DFT results

When Ir3Li in P4/mmm, No. 123 is calculated with r2SCAN, the Fermi velocity averaged over the Fermi surface is 4.873 10⁵ m/s, the intraband plasma frequency ωp (isotropic average) is 6.519 eV, the ħω_p,ab is 7.041 eV, the intraband plasma frequency ωp (E ∥ c) is 5.324 eV, the direction-averaged ρλ is 7.074 10⁻¹⁶ Ω m² and the in-plane ρλ product is 6.338 10⁻¹⁶ Ω m².

When SrCaAg2 in P4/mmm, No. 123 is calculated with PBEsol+SOC (remark: doubtful: the k-mesh, or the interpolation on it, may be too coarse), the Fermi velocity averaged over the Fermi surface is 4.931 10⁵ m/s.

We ran PBEsol on PdNiAuIn in Pmmm (-2% biaxial strain in the (001) plane) (remark: doubtful) and found that its Fermi velocity averaged over the Fermi surface is 4.220 10⁵ m/s.

When L12 Pt3Cd is calculated with SCAN (remark: doubtful), the Fermi velocity averaged over the Fermi surface is 4.218 10⁵ m/s.

When Ti2MoNi in P4/mmm, No. 123 is calculated with PBEsol (remark: doubtful), the Fermi velocity averaged over the Fermi surface is 2.769 10⁵ m/s.

When VPd3 in Pm-3m, No. 221 (uniaxial [111] strain of +2.25%) is calculated with r2SCAN (remark: not the ground state), the Fermi velocity averaged over the Fermi surface is 2.929 10⁵ m/s and the largest single-site spin moment (m_max) is 1.749 Bohr magnetons.

When CsCl-type RhMg is calculated with PBEsol, the Fermi velocity averaged over the Fermi surface is 5.430 10⁵ m/s, the isotropic shear modulus μ (Hill approximation) is 64.31 GPa, the modulus of elasticity (Hill average) is 165.6 GPa, the stiffness matrix element C11 is 188.4 GPa, the stiffness matrix element C12 is 100.2 GPa and the stiffness matrix element C44 is 82.87 GPa.

When InAl in Cmcm, No. 63 is calculated with PBEsol, the Fermi velocity averaged over the Fermi surface is 11.55 10⁵ m/s, the isotropic shear modulus μ (Hill approximation) is 11.92 GPa, the modulus of elasticity (Hill average) is 33.27 GPa, the polycrystalline Poisson's ratio ν (Hill average) is 0.395, the polycrystalline longitudinal sound velocity is 3.515 km/s and the polycrystalline transverse sound velocity is 1.462 km/s.